Simulation summary

Si-terminated bare CoSi<sub>2</sub>(111) surface (outermost trilayer Si-Co-Si), surface Si atom (bonded to 3 Co and 3 Si, and to Cl and Mo of the adsorbate; 0.2 Å below the adsorbate-free surface's top heavy atom) beside intact adsorbed MoCl5, θ = 0.91 nm⁻² by r²SCAN on r²SCAN+rVV10 geometries (remark: at best metastable, as a reacted form is lower) → atoms-in-molecules (AIM) charge on Si in the ground state 0.68 e, Bader charge on Si in the core-hole state, including the charge of the hole -0.37 e
beta-silicon nitride, hafnium–vacancy defect pair (Hf<sub>Si</sub>–V<sub>N</sub>), charge -3, on the N site with 3 Si at 1.73 to 1.74 Å, atom: Si with 3 N at 1.82 to 1.84 Å, 1.6 Å from the defect by r²SCAN (remark: the vacancy's electrons may be shared out unevenly) → QTAIM atomic charge of Si in the ground state 1.66 e, change in Si Bader charge relative to the perfect crystal -1.42 e
hydrogen-passivated Si(110) surface with one H per outermost Si atom, surface Si atom (bonded to 3 Si, and to O of the adsorbate; 0.2 Å above the adsorbate-free surface's top heavy atom) beside reacted RuO4 (split into HO3Ru (with H from the slab, on Si) and O (on Si)), θ = 0.80 nm⁻² by r²SCAN on r²SCAN+rVV10 geometries (remark: other products may be lower) → atoms-in-molecules (AIM) charge on Si in the ground state 1.07 e, Bader charge on Si in the core-hole state, including the charge of the hole 0.10 e